[optPBE-vdW] ScRuNiIn in F-43m, #216: density of states within about 0.2 eV of the Fermi level = 0.386 states/eV per atom, mean Fermi velocity = 3.590 10⁵ m/s, shear modulus (Hill average) = 54.53 GPa, Young's modulus (Hill average) = 144.3 GPa, elastic constant C11 = 185.5 GPa, elastic constant C12 = 111.2 GPa
[HSE] W3Si4 in I4/mmm: density of states within about 0.2 eV of the Fermi level = 0.145 states/eV per atom
[DFT-LDA] In2GaAs2Sb in P3m1, #156, under uniaxial strain of +1.6% in the [0001] direction: density of states within about 0.2 eV of the Fermi level = 0.073 states/eV per atom
[WC] TaCuAl4 in P4/mmm: density of states within about 0.2 eV of the Fermi level = 0.520 states/eV per atom